Computed values

With r²SCAN+U, we obtain for Ca2MnZrO6 (P21/c) a modulus of rigidity (G) of 101 GPa, a Young's modulus (Y) of 256 GPa, a transverse contraction ratio of 0.26, a crystal density of 4.61 g/cm^3, a bulk modulus −V(∂P/∂V) of 180 GPa and a universal anisotropic index of 0.13.
With r²SCAN, we obtain for monoclinic MoWO6 (#14) a modulus of rigidity (G) of 75.7 GPa, a Young's modulus (Y) of 148 GPa, a transverse contraction ratio of -0.02, a crystal density of 6.06 g/cm^3, a bulk modulus −V(∂P/∂V) of 44.6 GPa and a universal anisotropic index of 0.74.